First-principles data

With DFT (r2SCAN), we obtain for Ti8ZrO6 in P2/m, no. 10 a formation energy per atom of -2.3 eV atom⁻¹.

Calculations on Sc4Au3AgO8 in R-3m, no. 166 with DFT (r2SCAN) yield a formation energy per atom of -2.5 eV atom⁻¹.

With r2SCAN+rVV10, we obtain for TcMo11Zr5SbO48 in Cm, no. 8 a formation energy per atom of -2.4 eV atom⁻¹.

With DFT (r2SCAN), we obtain for Ni5Hf in P6/mmm, no. 191 a formation energy per atom of -0.3 eV atom⁻¹.

With DFT (r2SCAN), we obtain for TiHf2O6 in P4_2/mnm, no. 136 a formation energy per atom of -3.6 eV atom⁻¹.

Calculations on Ti8Au3N6 in R3m, no. 160 with DFT (r2SCAN) yield a formation energy per atom of -1.5 eV atom⁻¹.

Calculations on Nb3Sb4Te3 in Im-3m, no. 229 with r2SCAN+rVV10 yield a formation energy per atom of -0.3 eV atom⁻¹.

With r2SCAN+rVV10, we obtain for Cd31RhTe24Se8 in Cmm2 a formation energy per atom of -0.5 eV atom⁻¹.

Calculations on AlPd2Li in I4/mmm, no. 139 with r2SCAN+rVV10 yield a formation energy per atom of -0.8 eV atom⁻¹.

With DFT (r2SCAN), we obtain for Nb5Hf2AlSc3MnO24 in P-1, no. 2 a formation energy per atom of -3.2 eV atom⁻¹.

With DFT (r2SCAN), we obtain for GaPdScLa2 in Cmmm, no. 65 a formation energy per atom of -0.6 eV atom⁻¹.

Calculations on LiPr2Ni2 in Immm with DFT (r2SCAN) yield a formation energy per atom of -0.1 eV atom⁻¹.

With r2SCAN+U, we obtain for Co3As2O6 in Pbam, no. 55 a formation energy per atom of -1.3 eV atom⁻¹.

With r2SCAN+rVV10, we obtain for NaHS4 in P-1, no. 2 a formation energy per atom of -0.4 eV atom⁻¹.

With hybrid DFT (HSE06), we obtain for A-type Nd2O3 a formation energy per atom of -3.4 eV atom⁻¹. Measurements on Nd2O3 (P-3m1) find a formation enthalpy of -442 kcal/mol (298 K).

Calculations on Ag5Pb3Zn8InAs12O48 in C2, no. 5 with DFT (r2SCAN) yield a formation energy per atom of -1.3 eV atom⁻¹.